| Formula | Case | Method | Remark | Activation energy of non-dissociative desorption at 250 °C (Arrhenius) [eV] | log10 of the rate constant for non-dissociative desorption in s⁻¹ at 150 °C | log10 of the rate constant for non-dissociative desorption in s⁻¹ at 250 °C | log10 of the rate constant for non-dissociative desorption in s⁻¹ at 350 °C | log10 of the rate constant for non-dissociative desorption in s⁻¹ at 450 °C |
|---|---|---|---|---|---|---|---|---|
| methylated a-SiO₂ slab modeling SiOCH, bearing 2.8 Si-CH₃ groups and 1.4 OH groups per nm² | H2 adsorbed on a full inhibitor layer of octylphosphonic acid (bound by OctPO3H2 + OH* → PC8H18O3* + H2O; 0.7 per nm²), 1.45 nm² cell | transition-state theory on optB88-vdW//r2SCAN+rVV10 | r2SCAN+rVV10 missed its lab check on layers' densities and losses; one patch of a glass that a learned potential made; the slab may have a lower form | 0.12 | 11.4 | 11.7 | 11.9 | 12.0 |